Simulation summary

At the hybrid DFT (HSE06) level, triclinic ordered BaSrTiTe1.5Se2.5 (P1) (remark: doubtful: the cell and its end members may not have kept one structure) shows a mixing energy relative to BaSrTiSe4 and BaSrTiTe4 in the P21/m structure of 12.33 meV/atom.